monoclinic ZrO2 (P2_1/c), F–Sr defect pair (FO–SrZr), charge 0, spin 1/2, on the O site with 3 Zr at a mean 2.09 Å, about C1 symmetry, nucleus: Zr with 7 O at 2.05 to 2.25 Å, 3.12 Å from the atom with the most spin by r2SCAN on HSE06 geometries (remark: this charge is never the stable one; the isotropic part lacks core polarization; in a test radical the isotropic part was over 25% off the all-electron value) → axial ⁹¹Zr hyperfine coupling b (A∥ = a + 2b) 0.21 MHz